Zr4C3O (Cmmm), substitutional P impurity at the O site (P_{O}), 1 in every 4 substituted; DFT (PBEsol); substitution energy E_sub 4.26 eV
(100) Sc2ZrAl5 surface (I4/mmm), 8.2 Å thick film; r2SCAN+D3(BJ)-ATM+SOC; work function φ 3.85 eV